Calculated properties

| Formula | Theory | Remark | Result |
|---|---|---|---|
| a-SiO2-P2O5-TiO2-B2O3 (17.3 mol% TiO2, 9.2 mol% P2O5 and 6.4 mol% B2O3, balance SiO2) | r2SCAN with HSE06's shift | a learned potential made the glass | theoretical Tauc gap 4.78 eV; refractive index at 633 nm 1.574 |
| a-Al2O3-Nb2O5 (29 mol% Nb2O5, balance Al2O3) | r²SCAN | a learned potential made the glass | static dielectric constant 12.6 |
| a-Si0.75Al0.19B0.06O0.94N0.62 | r²SCAN | a learned potential made the glass | static dielectric constant 6.48 |
| amorphous ZnO-doped SiO2 (13 mol% ZnO) | r²SCAN | a learned potential made the glass | static dielectric constant 4.40 |
| a-As46S37.4Ga9Se7.7 | r2SCAN+D3 | a learned potential made the glass | formation energy -0.143 eV/atom |
| a-B0.59Si0.41O1.44N0.18 | r2SCAN with HSE06's shift | a learned potential made the glass | theoretical Tauc gap 5.94 eV; refractive index at 633 nm 1.512 |
| a-Te41Ge32Se15Sn12 | r2SCAN with HSE06's shift | a learned potential made the glass | refractive index at 1550 nm 4.405 |
| amorphous Ta2O5-doped GeO2 (8.1 mol% Ta2O5) | r²SCAN | a learned potential made the glass | static dielectric constant 7.25 |
| a-SiO2-MgO-B2O3 (41.4 mol% MgO and 14.9 mol% B2O3, balance SiO2) | r2SCAN+rVV10 | a learned potential made the glass | density 2.528 g/cm³; Young's modulus 81.1 GPa; mean coordination of the cations 4.11; mean bond length 1.753 Å; formation energy -2.86 eV/atom |
| a-Hf0.53Zr0.47O2 | r²SCAN | a learned potential made the glass | static dielectric constant 21.9 |
| a-HfO2-ZrO2-SiO2-Y2O3 (29.5 mol% ZrO2, 17.9 mol% SiO2 and 5.3 mol% Y2O3, balance HfO2) | r2SCAN with HSE06's shift | a learned potential made the glass | theoretical Tauc gap 5.51 eV; refractive index at 633 nm 2.019 |
| a-Al2O3-TiO2-La2O3 (31.9 mol% TiO2 and 13.4 mol% La2O3, balance Al2O3) | r2SCAN with HSE06's shift | a learned potential made the glass | theoretical Tauc gap 4.69 eV; refractive index at 633 nm 1.857 |
| amorphous La2O3/Y2O3-doped ZrO2 (12.3 mol% La2O3 and 11.1 mol% Y2O3) | r²SCAN | a learned potential made the glass | static dielectric constant 23.9 |
| a-Hf0.56Si0.27Al0.17O1.75N0.11 | r2SCAN with HSE06's shift | a learned potential made the glass | theoretical Tauc gap 5.11 eV; refractive index at 633 nm 1.920 |
| amorphous Si oxynitride with 81% N | r2SCAN with HSE06's shift | a learned potential made the glass | theoretical Tauc gap 4.62 eV; refractive index at 633 nm 1.961 |
| amorphous Si87Ti7Mg6 oxynitride with 39% N | a learned potential | - | density 2.696 g/cm³; number density 78.94 atoms/nm³; mean coordination of the cations 4.084 |